alpha-tungsten by rSCAN => mean carrier speed at the Fermi energy 8.371 10⁵ m/s
orthorhombic AlMo in Cmmm, no. 65, uniaxial strain ∥ [100]: +4.5%, transverse dimensions constant by rSCAN (remark: doubtful) => mean carrier speed at the Fermi energy 6.079 10⁵ m/s
bcc antimony by PBE+D3(BJ) (remark: doubtful) => mean carrier speed at the Fermi energy 14.60 10⁵ m/s, total energy with respect to the Pm-3m structure 117.3 meV atom⁻¹
hcp iridium by PBE (remark: doubtful) => mean carrier speed at the Fermi energy 5.099 10⁵ m/s
CsCl-type CuTi, starting from the CsCl-type structure by PBE => mean carrier speed at the Fermi energy 3.031 10⁵ m/s, largest local spin magnetic moment μ_spin 0.631 μ_B, energy relative to the CuPt-type phase -161.5 meV atom⁻¹
InBSbAs in R3m by revPBE (remark: doubtful) => mean carrier speed at the Fermi energy 10.73 10⁵ m/s
orthorhombic PdGe (palladium monogermanide) in Pmma, no. 51 by PBEsol+SOC (remark: doubtful) => mean carrier speed at the Fermi energy 6.299 10⁵ m/s
cubic Ru2TaTi in Fm-3m, no. 225 by PBE => mean carrier speed at the Fermi energy 3.420 10⁵ m/s, G_VRH 73.18 GPa, VRH Young's modulus 198.8 GPa, single-crystal elastic constant C11 308.8 GPa, single-crystal elastic constant C12 196.4 GPa, single-crystal elastic constant C44 87.29 GPa
cubic FeNi in Pm-3m, no. 221 by PBE (remark: doubtful) => mean carrier speed at the Fermi energy 2.477 10⁵ m/s
Ge2Sn in I4/mmm by rev-vdW-DF2 (remark: doubtful) => mean carrier speed at the Fermi energy 11.51 10⁵ m/s
trigonal TiTaCN in P3m1, no. 156, same cell size and shape as TaMoCN by optB86b-vdW (remark: doubtful) => mean carrier speed at the Fermi energy 3.221 10⁵ m/s
orthorhombic AlCuTi2 in Pmmm, no. 47 by revTPSS (remark: doubtful) => mean carrier speed at the Fermi energy 3.053 10⁵ m/s
rhombohedral GaInNSb in R3m, no. 160, uniaxially strained by -2.4% along [0001] by PBEsol (remark: doubtful) => mean carrier speed at the Fermi energy 4.185 10⁵ m/s, energy difference ΔE with respect to the unstrained lattice 3.942 meV atom⁻¹
rhombohedral Pb2CGe in R3m, no. 160 by r2SCAN (remark: doubtful) => mean carrier speed at the Fermi energy 7.865 10⁵ m/s
hexagonal ordered MnSe0.5Te0.5 in P-6m2, no. 187 by PBEsol => mean carrier speed at the Fermi energy 3.297 10⁵ m/s, largest local spin magnetic moment μ_spin 3.668 μ_B
AuCu3-type Sn3Y in Pm-3m, no. 221 by PBE => mean carrier speed at the Fermi energy 6.917 10⁵ m/s
α′-Ag3In in Pm-3m by r2SCAN (remark: doubtful) => mean carrier speed at the Fermi energy 13.01 10⁵ m/s
cubic Sn3In in Fm-3m, no. 225, uniaxially strained by +1.6% along [111] by PW91 (remark: doubtful) => mean carrier speed at the Fermi energy 10.43 10⁵ m/s
L10 CuNi, uniaxially strained by +1% along [110] by optB88-vdW => mean carrier speed at the Fermi energy 2.767 10⁵ m/s, energy difference ΔE with respect to the unstrained lattice 0.361 meV atom⁻¹, uniaxial stress σ (positive in tension) 0.872 GPa
tetragonal ordered Hg0.5Zn0.5 in P4/mmm, no. 123 by LDA (remark: doubtful) => mean carrier speed at the Fermi energy 13.83 10⁵ m/s
CsCl-type FeCo by PBEsol => mean carrier speed at the Fermi energy 3.770 10⁵ m/s, spin polarisation in the vicinity of the Fermi level -56.80 %, largest local spin magnetic moment μ_spin 2.756 μ_B, free-carrier plasma energy averaged over all directions 6.507 eV, ρ_0λ averaged over transport directions 7.349 10⁻¹⁶ Ω m²; vs observed: ordered moment = 2.9 μB (for Fe, ordered alloy, neutron diffraction and magnetometer)
1T-PdSe2 in P-3m1, at 3 GPa by optB88-vdW (remark: doubtful) => mean carrier speed at the Fermi energy 5.279 10⁵ m/s
Ti2Ag in I4/mmm, on the lattice of Zr2Ag by r2SCAN => mean carrier speed at the Fermi energy 3.289 10⁵ m/s
V2MoRu in Fm-3m, at 3 GPa by WC (remark: doubtful) => mean carrier speed at the Fermi energy 3.116 10⁵ m/s